DFT results

Calculations on a C atom (bonded to 3 H and O) of intact adsorbed MeOH on hydroxylated ($\bar{1}$11) surface of monoclinic HfO$_{2}$ (2.3 terminal OH/nm², 2.3 bridging OH/nm², 2.3 H$_{2}$O/nm²) (surface concentration Γ = 0.76 nm⁻²) with r2SCAN on r2SCAN+rVV10 geometries yield a Bader charge on C in the ground state of 0.48 e, a QTAIM charge of C in the presence of the core hole, including the hole's charge of -0.58 e and a number of electrons gained by the adsorbate on core-hole formation from Bader analysis, which overestimates the charge transfer of 0.14. Calculations on the fluorine-scandium pair ($\mathrm{F_{C}}$–$\mathrm{Sc_{Si}}$) in 4H-silicon carbide (4H polytype, +2 charge state, C site with 4 Si neighbors at 1.88–1.90 Å and Si site with 4 C neighbors at 1.88–1.89 Å) with r2SCAN yield a mean Bader charge per atom for 2 C atoms lying 3.7 Å from the defect center of -2.73 e.